DFT results

The reaction O-ZnEt* + H2O → O-Zn(OH)* + C2H6 (co-reactant's ligand exchange; following O-H* + ZnEt2 → O-ZnEt* + C2H6; the grafted Zn is bonded to one O and two OH of the surface) on hydroxylated α-Al2O3(0001) surface with 15.3 nm⁻² of bridging OH (1.37 nm² cell) was studied in rev-vdW-DF2//r2SCAN+rVV10 (remark: not checked against measurements; the reference surface relaxed to a lower form), where its reactant adsorption energy (negative if bound) equals -0.63 eV, its energy of the separated products relative to the separated reactants equals -0.53 eV, its reaction energy from isolated reactants to adsorbed products (before desorption) equals -0.77 eV and its energy of desorption of the volatile reaction product equals 0.24 eV.
Within DFT (r2SCAN), Ti-substituted Si3Ge (P-4m2, 6.25% of Ge atoms replaced, dopant density 7.5×10²⁰ cm⁻³) (ordered alloy, periodic array of neutral dopants, at the undoped r2SCAN lattice, no spin-orbit coupling) (remark: not checked against measurements) is found to have a ΔE_V on doping (host-core aligned) of -0.129 eV, a VBM spectral weight of 87 % and a projection of the VBM state onto Ti of 13 %.
Ge_C–Mg_C in cubic diamond (C) (in its lowest form at each charge) was studied in DFT (r2SCAN), where its defect relaxation volume in charge state +1 at E_F = E_VBM equals 18.0 Å3, its relaxation volume for q = +1, E_F at the CBM equals 18.8 Å3, its minimum dE_f/dε over defect orientations for biaxial tensile strain in the (001) plane, q = +1, E_F at the VBM equals -953 meV/%, its largest (most positive) strain derivative of the formation energy among defect orientations, (001) biaxial tension, charge state +1, Fermi level at the valence band maximum equals -879 meV/%, its rate of change of the formation energy with uniaxial-stress tensile strain along [110], q = +1, Fermi energy at the valence band edge, lowest value over orientations equals -634 meV/% and its max ∂E_form/∂ε for [110] uniaxial stress, tension positive, maximum taken over orientations, charge state q = +1, ε_F = VBM equals -276 meV/%.
the CH3C(CH)(CH3)NH2 + O → CH3C(C)(CH3)NH2 + OH reaction with all species adsorbed on W(110) was studied in harmonic transition-state theory on RPBE//rev-vdW-DF2, where its log10 of the forward rate constant in s⁻¹ at 200 °C, per site at unit coverages equals -0.4, its log10 of the forward rate constant in s⁻¹ at 300 °C, per site at unit coverages equals 2.0, its log10 of the forward rate constant in s⁻¹ at 400 °C, per site at unit coverages equals 3.7 and its log₁₀(k_−1/s⁻¹), reverse step, per site with θ = 1 for each reacting adsorbate, T = 300 °C equals 6.6.